DFT results

Compound  Case  Theory  Remark  Result
α-cristobalite SiO2(101) slab bearing 4.9 single silanols (≡Si-OH) per square nanometer of surface  band of the bend of OH bonded to Hf and Si (the lower in wavenumber of 2 such; one mode per cell) at the reacting site before the step Hf-O-H* + HfCl4 → Hf-O-HfCl3* + HCl (earlier: HfCl4 binds at O-H and loses Cl as HCl, then H2O replaces the grafted group's Cl with OH, releasing HCl (three times)), slab model with a cell area of 1.6 nm²  r²SCAN+rVV10  not checked against measurements; less sure, as it couples to atoms that were held  infrared band strength per cell for out-of-plane polarisation 16 km/mol
otherwise hydrogen-terminated Si(110) surface  band of the torsion of SiH bonded to Si (mixed with the bend of H bonded to two Si; one mode per cell) at the reacting site after the step SiH2Cl* → SiH* + HCl(g) (at two bonded surface atoms (Si-SiH2Cl and Si-H)), slab model with a cell area of 1.3 nm²  DFT (PBEsol)  not checked against measurements; the product may have lower forms; rough, from few k-points  infrared intensity per cell, sum of the two in-plane polarizations 12 km/mol